Calculations on the reaction Si2H6* → SiH3SiH2* + H* on Ru(10-15) precovered with 2.4 Me-amd per nm² (1.69 nm² cell, Me-amd: N,N'-dimethylacetamidinate) with harmonic transition-state theory on r2SCAN+rVV10//rev-vdW-DF2 (remark: the same calculation in rev-vdW-DF2 missed its lab check on clean surfaces' barriers; any barrier to entering the layer is left out) yield a log₁₀ of the reaction probability per gas-surface collision at 300 °C, without blocking by the layer of 0.0.
Calculations on the reaction Mo((CH3)3CN)2(N(CH3)2)2* → Mo((CH3)3CN)2(N(CH3)2)* + N(CH3)2* on Mo(321) precovered with 1.8 (CH3)3CN per nm² (1.67 nm² surface supercell) with harmonic transition-state theory on RPBE//rev-vdW-DF2 (remark: may be too fast, as any rise to the separated fragments isn't counted) yield a log₁₀ of the reaction probability per gas-surface collision at 300 °C, without blocking by the layer of -30.9.